Computed values

According to r²SCAN+rVV10, cation-deficient wurtzite Al0.75Sc0.25N with 2.08% of cation sites vacant to compensate Zr on 6.25% of cation sites ((0001) film at -2% biaxial strain, one quasi-random Al32Sc12Zr3N48 cell) (remark: this method missed its lab check) has a thickness-mode electromechanical coupling coefficient kt² of 14.4 %.
According to DFT (LDA), wurtzite AlN co-doped with Ca (16.7% of cation sites) and Hf (16.7% of cation sites) ((0001) film at +1% biaxial strain, one quasi-random Al32Ca8Hf8N48 cell) (remark: the same calculation in r2SCAN+rVV10 missed its lab check) has a thickness-mode electromechanical coupling coefficient kt² of 18.5 %.